Calculated properties

amorphous Si3N4 (NH2: 4.3 nm⁻², NH: 4.3 nm⁻²), surface N atom (bonded to 2 H, and to C of the adsorbate; 0.9 Å above the adsorbate-free surface's top heavy atom) beside reacted CO2 (turned into CH2NO2 (with NH2 from the slab, on Si)), adsorption density 0.86 nm⁻² | r2SCAN+rVV10 (remark: one small patch, and a learned potential made the glass; the surface is metastable, as it has a lower form; other products may be lower) | d_min(N–H) 1.00 Å | maximum N–H bond length 1.01 Å | interatomic distance of the N-C bond (substrate to adsorbate) 1.35 Å